First-principles data

r2SCAN gives Nb$_3$Mo$_3$Al$_2$ [Pmm2] (+1.6% axial strain along [100] at fixed cross-section) a mean nearest-neighbour (NN) spacing of 2.598 angstrom, a minimum first-shell distance around Al of 2.815 angstrom and a longest Al–neighbour distance in the first coordination sphere of 2.873 angstrom.
PBEsol gives HgZrH6 [R-3m] (remark: doubtful) a mean nearest-neighbour (NN) spacing of 2.012 angstrom.
PBE gives Cs$_3$NbAl$_2$C$_3$ [P$\bar{6}$2m] (sheared by +2.25% between the [1$\bar{1}$00] and [11$\bar{2}$0] axes) a mean nearest-neighbour (NN) spacing of 2.538 angstrom, a minimum first-shell distance around C of 2.035 angstrom and a longest C–neighbour distance in the first coordination sphere of 2.105 angstrom.
PBEsol predicts that Rb$_2$AgSbO$_4$ [P2$_1$/m] (fixed Rb$_2$AgAsO$_4$ cell) has a mean nearest-neighbour (NN) spacing of 2.143 angstrom and a ⟨d⟩ from the Sb site to its 4 NNs of 1.897 angstrom.
PBEsol predicts that a sheet of WSSe (+1.2% biaxial strain in its plane) has a mean nearest-neighbour (NN) spacing of 2.451 angstrom, a height difference Δz between the highest and lowest atoms of 3.215 angstrom, a minimum first-shell distance around Se of 2.527 angstrom and a longest Se–neighbour distance in the first coordination sphere of 2.527 angstrom.
PBE gives β-PtO2 [Pnnm] (+2.4% biaxial strain in the (001) plane, other dimensions held) a mean nearest-neighbour (NN) spacing of 2.053 angstrom, a minimum first-shell distance around Pt of 2.053 angstrom and a longest Pt–neighbour distance in the first coordination sphere of 2.068 angstrom.
PBEsol predicts that W3Ge2Si4 [Fmm2] (+2.4% uniaxial strain along [010], other dimensions held) has a mean nearest-neighbour (NN) spacing of 2.617 angstrom, a minimum first-shell distance around W of 2.621 angstrom and a longest W–neighbour distance in the first coordination sphere of 2.729 angstrom.
LDA predicts that ZrSi$_5$N$_8$ [I$\bar{4}$] (fixed GeSi$_5$N$_8$ cell) has a mean nearest-neighbour (NN) spacing of 1.715 angstrom and a ⟨d⟩ from the Zr site to its 4 NNs of 1.950 angstrom.
PBE predicts that Sn$_4$SiGe$_3$ [P3m1] (sheared by +3.6% between the [0001] and [11$\bar{2}$0] axes) has a mean nearest-neighbour (NN) spacing of 2.610 angstrom, a minimum first-shell distance around Sn of 2.643 angstrom and a longest Sn–neighbour distance in the first coordination sphere of 2.863 angstrom.
PBEsol gives a nanosheet of BiAsS$_3$ a mean nearest-neighbour (NN) spacing of 2.439 angstrom, a height difference Δz between the highest and lowest atoms of 4.910 angstrom, an a of 3.751 angstrom, a b-axis length of 10.64 angstrom and a ⟨d⟩ from the As site to its 3 NNs of 2.393 angstrom.
PBEsol gives RbIn3Se2 [P-3m1] (on the lattice of RbAu3Se2) a mean nearest-neighbour (NN) spacing of 3.154 angstrom and a ⟨d⟩ from the In site to its 2 NNs of 3.024 angstrom.
PBE predicts that Hf$_2$Ti$_3$CN$_4$ [R3m] (sheared by +1.5% between the [0001] and [1$\bar{1}$00] axes) has a mean nearest-neighbour (NN) spacing of 2.168 angstrom, a minimum first-shell distance around C of 2.156 angstrom and a longest C–neighbour distance in the first coordination sphere of 2.237 angstrom.
PBEsol gives ZrTiO$_4$ [I$\bar{4}$m2] ((001) plane strained biaxially by -3%, remaining dimensions unchanged) a mean nearest-neighbour (NN) spacing of 1.938 angstrom, a minimum first-shell distance around Ti of 1.920 angstrom and a longest Ti–neighbour distance in the first coordination sphere of 1.948 angstrom.
PBEsol gives LiSnC$_3$ [P4mm] (fixed LiSnO$_3$ cell) a mean nearest-neighbour (NN) spacing of 2.099 angstrom and a mean first-shell distance at the C site of 2.131 angstrom.
PBE predicts that CoNi$_2$Cu [P4mm] ((001) plane strained biaxially by -3%, remaining dimensions unchanged) has a mean nearest-neighbour (NN) spacing of 2.418 angstrom, a minimum first-shell distance around Co of 2.418 angstrom and a longest Co–neighbour distance in the first coordination sphere of 2.523 angstrom.
PBE predicts that CoCuSn$_2$ [P$\bar{6}$m2] (-3% axial strain along [11$\bar{2}$0] at fixed cross-section) has a mean nearest-neighbour (NN) spacing of 2.557 angstrom, a minimum first-shell distance around Co of 2.466 angstrom and a longest Co–neighbour distance in the first coordination sphere of 2.630 angstrom.
r2SCAN gives Si4C [Cm] (+1% biaxial strain in the (0001) plane, other dimensions held) a mean nearest-neighbour (NN) spacing of 2.103 angstrom, a minimum first-shell distance around C of 1.886 angstrom and a longest C–neighbour distance in the first coordination sphere of 2.138 angstrom.
PBE predicts that MnFe$_3$ [C2/m] (+4.5% axial strain along [001] at fixed cross-section) has a mean nearest-neighbour (NN) spacing of 2.452 angstrom, a minimum first-shell distance around Fe of 2.452 angstrom and a longest Fe–neighbour distance in the first coordination sphere of 2.581 angstrom.
r2SCAN predicts that TiTaSi$_4$ [F222] (+4.5% axial strain along [100] at fixed cross-section) has a mean nearest-neighbour (NN) spacing of 2.562 angstrom, a minimum first-shell distance around Ta of 2.608 angstrom and a longest Ta–neighbour distance in the first coordination sphere of 2.835 angstrom.
r2SCAN gives Hf2TiMoSi4 [Pm] (+2% biaxial strain in the (001) plane, other dimensions held) a mean nearest-neighbour (NN) spacing of 2.550 angstrom, a minimum first-shell distance around Mo of 2.651 angstrom and a longest Mo–neighbour distance in the first coordination sphere of 2.777 angstrom.
PBEsol predicts that cubic perovskite BaTiO$_3$ ((110) plane strained biaxially by +1.5%, remaining dimensions unchanged) has a mean nearest-neighbour (NN) spacing of 2.172 angstrom, a minimum first-shell distance around Ti of 2.007 angstrom and a longest Ti–neighbour distance in the first coordination sphere of 2.022 angstrom.
PBE gives MgCdZn$_2$O$_4$ [Cm] ((001) plane strained biaxially by +2%, remaining dimensions unchanged) a mean nearest-neighbour (NN) spacing of 2.046 angstrom, a minimum first-shell distance around Cd of 2.194 angstrom and a longest Cd–neighbour distance in the first coordination sphere of 2.230 angstrom.
PBEsol predicts that Al₂GaInOS₅ [P1] (+3% biaxial strain in the (001) plane, other dimensions held) has a mean nearest-neighbour (NN) spacing of 2.172 angstrom, a minimum first-shell distance around In of 2.081 angstrom and a longest In–neighbour distance in the first coordination sphere of 2.741 angstrom.
r²SCAN+D3(BJ) gives SI$_2$ [P4$_2$/mnm] (fixed SeI$_2$ cell) a mean nearest-neighbour (NN) spacing of 2.714 angstrom and a ⟨d⟩ from the S site to its 4 NNs of 2.714 angstrom.
PBEsol predicts that Al$_3$N$_2$P [P3m1] (fixed Ga$_3$N$_2$P cell) has a mean nearest-neighbour (NN) spacing of 2.016 angstrom.
PBEsol gives TaP$_2$ [C2/m] (fixed MoP$_2$ cell) a mean nearest-neighbour (NN) spacing of 2.368 angstrom and a ⟨d⟩ from the Ta site to its 11 NNs of 2.659 angstrom.
r2SCAN predicts that Y$_2$GeSiO$_7$ [Cm] (+3% axial strain along [001] at fixed cross-section) has a mean nearest-neighbour (NN) spacing of 1.791 angstrom, a minimum first-shell distance around Ge of 1.747 angstrom and a longest Ge–neighbour distance in the first coordination sphere of 1.760 angstrom.
PBEsol gives Na$_3$VO$_4$ [I$\bar{4}$2m] ((001) plane strained biaxially by +2.4%, remaining dimensions unchanged) a mean nearest-neighbour (NN) spacing of 1.960 angstrom, a minimum first-shell distance around V of 1.727 angstrom and a longest V–neighbour distance in the first coordination sphere of 1.727 angstrom.
PBE gives Ga3As2Bi [I-4m2] (on the lattice of Ga3As2Sb) a mean nearest-neighbour (NN) spacing of 2.530 angstrom and a ⟨d⟩ from the Bi site to its 4 NNs of 2.682 angstrom.
PBEsol gives CaH12O6Br2 [P321] (+1% uniaxial strain along [0001], other dimensions held) a mean nearest-neighbour (NN) spacing of 1.183 angstrom, a minimum first-shell distance around Ca of 2.420 angstrom and a longest Ca–neighbour distance in the first coordination sphere of 2.574 angstrom.
PBE gives Fe3AsO7 [R3m] (on the lattice of Fe3PO7) a mean nearest-neighbour (NN) spacing of 1.811 angstrom and a ⟨d⟩ from the As site to its 4 NNs of 1.706 angstrom.
PBE predicts that Ba2ZrTiO6 [P4/mmm] (-1.5% biaxial strain in the (110) plane, other dimensions held) has a mean nearest-neighbour (NN) spacing of 2.176 angstrom, a minimum first-shell distance around Ti of 1.960 angstrom and a longest Ti–neighbour distance in the first coordination sphere of 2.044 angstrom.